Computed values

K₂MgO₂ (space group Immm)
functional: PBEsol
remark: doubtful
hole effective mass (harmonic mean over directions): 8.238 m_e

In₂NP (space group P3m1)
functional: PET-OMAD-S (machine-learned potential)
atomic volume: 20.2 Å³ per atom

ZnMnS₂ (space group R3m)
functional: LDA
remark: not the ground state
total magnetic moment per atom: 1.24 μB/atom

aluminum nitride (AlN), +0.5% uniaxial strain along [0001]
functional: r²SCAN
electron effective mass: 0.31 m_e

GaS (space group R-3m)
functional: PBEsol+D3(BJ)
remark: doubtful: it includes the strain energy of another functional's geometry
energy difference ΔE with respect to the P63/mmc phase: 2.87 meV atom⁻¹

YTOS (Y₂Ti₂O₅S₂) (space group I4/mmm)
functional: PBEsol
remark: without LO-TO splitting
highest-frequency Γ mode without LO–TO splitting: 868 cm^-1

Ni₃Pt (space group R3̄m)
functional: PET-OMat-S (machine-learned potential)
heat of formation: 0.02 eV per atom

stishovite (SiO2) (space group P42/mnm)
functional: PBEsol+D3(BJ)
remark: doubtful: it includes the strain energy of another functional's geometry
energy difference ΔE with respect to the C2/c phase: -134.9 meV atom⁻¹

Sn₆GeSi₉ (space group R3m), -1.5% uniaxial strain along [11-20]
functional: GFN1-xTB (tight binding)
atomic volume: 25.9 Å³ per atom

InScZnO₄ (space group R3m)
functional: MACE-MPA-0+D3(BJ) (machine-learned potential)
lowest Γ-point phonon frequency excluding acoustic modes (imaginary reported as negative): 76.87 cm^-1

HfSi₅N₈ (space group I4̄)
functional: PBE0@PBE
theoretical minimum vertical band gap: 5.433 eV

Sb₂SeTe₂, isolated sheet
functional: HSE06
remark: doubtful
conduction band minimum below the vacuum level: 4.51 eV

Se (space group P3121), +1% biaxial strain in the (0001) plane
functional: PBE+D3(BJ)
energy relative to the unstrained structure: 0.344 meV atom⁻¹
average in-plane normal stress (+ tensile, − compressive): 0.286 GPa

BiScSeTe₂, isolated sheet
functional: PBEsol
mean nearest-neighbor separation: 2.868 Å
thickness t measured between outermost atomic centres: 7.042 Å
length of lattice vector a: 4.085 Å
b: 7.192 Å
average distance from the Sc site to its 6 nearest neighbors: 2.863 Å

In₄GeO₈ (space group C2/m)
functional: MACE-MPA-0 (machine-learned potential)
atomic volume: 14.1 Å³ per atom

Sc₂Ti₂O₇ (space group C2/m), +1.5% uniaxial strain along [100]
functional: GW (G0W0 from PBE)
theoretical minimum vertical band gap: 5.934 eV

L12 MnZn₃ (space group Pm3̄m)
functional: PET-OMat-S (machine-learned potential)
remark: not the ground state
G_VRH: 72.18 GPa
VRH-averaged elastic modulus E: 189.5 GPa
c11: 213.6 GPa
c12: 145.8 GPa
c44: 119.0 GPa
isotropic Poisson ratio (VRH): 0.312

Ge₃Si₃N₈ (space group P6̄), -0.5% uniaxial strain along [0001]
functional: PBEsol
energy relative to the unstrained structure: 0.370 meV atom⁻¹
uniaxial tensile stress (negative in compression): -2.166 GPa

Sn₃SiO₈ (space group Cmmm)
functional: PBE
longest O–X distance (X = first-shell neighbor): 2.064 Å

LuSi (space group Cmcm)
functional: r²SCAN
b: 10.23 Å

SrV2C2 (space group P4mm), spins ferromagnetic
functional: PBE
total magnetic moment per atom: 0.10 μB/atom

SnBiScSe4, sheet
functional: LDA
remark: doubtful
conduction band minimum below the vacuum level: 5.28 eV

In4NPAs2 (space group I-4)
functional: PBE+D4
atomic volume: 24.2 Å³ per atom

indium monoselenide (InSe), isolated sheet, -1.6% uniaxial strain in its plane, at right angles to a shortest lattice vector
functional: HSE06@PBE
theoretical band-gap energy: 2.12 eV

K₂CoZnF₆ (space group P4/mmm)
functional: PBE+U
heat of formation: -2.74 eV per atom

PbSnO₂ (space group P4mm), +2% uniaxial strain along [001]
functional: PBE+D3(BJ)
atomic volume: 18.9 Å³ per atom

In₄N₂PSb (space group Cm)
functional: BLYP
electronic density of states near the Fermi level (within about 0.2 eV): 0.189 states/eV per atom

RuPdNi₂Si₂Ge₂ (space group Pm)
functional: r²SCAN
heat of formation: -0.40 eV per atom

Ti₂CN (space group P3m1), +1.2% uniaxial strain along [0001]
functional: PET-OMat-S (machine-learned potential)
energy relative to the unstrained structure: 1.729 meV atom⁻¹
uniaxial tensile stress (negative in compression): 4.753 GPa

half-Heusler yttrium platinum bismuthide
functional: LDA+U
atomic volume: 24.0 Å³ per atom

SnZnTe2 (space group R-3m), at 3 GPa
functional: RPBE
atomic volume: 27.4 Å³ per atom

MnNiTi2O6 (space group R3)
functional: PET-OMat-S (machine-learned potential)
remark: not the ground state
atomic volume: 10.8 Å³ per atom